Simulation summary

SiO$_2$ on (11$\bar{2}$0)-oriented SiC (4H polytype), Si atom (bonded to 3 C at 1.90 to 1.96 Å and 1 Si at 2.52 Å; 2.2 Å from the defect's centre; 0.6 Å into the 4H-SiC from the interface) at an O vacancy with added H (charge -1; 0.8 Å into the amorphous SiO2 from the interface) in a stack
functional: PBEsol ΔSCF on HSE06 geometries
remark: atoms' shifts narrowly missed their lab check; one small model of the interface; its carriers may lie in a trap of the stack's own; the passivant doesn't stay bonded at the defect; the frozen core made Si's shifts 12% too large in test molecules
core-level Si 2p binding-energy shift (relative to the same atom without the defect): -1.04 eV
initial-state part of the Si 2p shift (relative to the same atom without the defect): -0.62 eV
final-state (screening) part of the Si 2p shift (relative to the same atom without the defect): -0.42 eV

Si$_4$O$_5$N$_2$/Si(001) interface, Si atom (bonded to 1 H at 1.58 Å, 1 O at 1.66 Å, 1 F at 1.70 Å and 2 Si at 2.34 to 2.39 Å; bonded to the added F; 0.9 Å into the Si from the interface) at a regular Si-Si bond with added F (charge -1; 1.0 Å into the Si from the interface) in a stack
functional: PBEsol ΔSCF on HSE06 geometries
remark: atoms' shifts narrowly missed their lab check; one small model of the interface; atoms move off their sites; a bond of the stack has broken; the frozen core made Si's shifts 12% too large in test molecules
core-level Si 2p binding-energy shift (relative to the same atom without the defect): -0.62 eV
initial-state part of the Si 2p shift (relative to the same atom without the defect): -0.97 eV
final-state (screening) part of the Si 2p shift (relative to the same atom without the defect): 0.35 eV

HfO$_2$/SiO$_2$ on a (001)-oriented silicon substrate, Si atom (bonded to 3 O at 1.61 to 1.62 Å and 1 Si at 2.31 Å; bonded to the added O; 0.2 Å into the Si from the Si/SiO2 interface at the channel's upper face) at interstitial O (charge 0; 0.8 Å into the Si from the Si/SiO2 interface at the channel's upper face) in a stack
functional: PBEsol ΔSCF on HSE06 geometries
remark: atoms' shifts narrowly missed their lab check; one small model of the interface; the frozen core made Si's shifts 12% too large in test molecules
core-level Si 2p binding-energy shift (relative to the mean line inside the Si without the defect): 2.05 eV
initial-state part of the Si 2p shift (relative to the mean line inside the Si without the defect): 0.90 eV
final-state (screening) part of the Si 2p shift (relative to the mean line inside the Si without the defect): 1.15 eV